Computed values

Within PET-OMat-S (machine-learned potential), GaAuSeTe (space group P3m1) (remark: doubtful: it includes the strain energy of another functional's geometry) is found to have a formation energy of -0.1 eV per atom.
VTa2Si6 (space group C222) was studied in LAK (remark: doubtful: it includes the strain energy of another functional's geometry), where its formation energy equals -0.3 eV per atom.
MgHgBi (space group F-43m) was studied in SevenNet-0 (machine-learned potential), where its formation energy equals -0.1 eV per atom.
Sb4Se3Te3 (space group P-1) was studied in PBE+D3 (remark: doubtful: it includes the strain energy of another functional's geometry), where its formation energy equals -0.2 eV per atom.